Al5P4As (Imm2), -2% uniaxial strain along [100] by WC → orientationally averaged effective hole mass (harmonic average) 0.420 m_e, elastic strain energy 3.229 meV per atom, σ (uniaxial, tension positive) -2.470 GPa
Zn2SnGeO6 (C2/m), +1% uniaxial strain along [001] by r²SCAN (remark: doubtful) → orientationally averaged effective hole mass (harmonic average) 1.444 m_e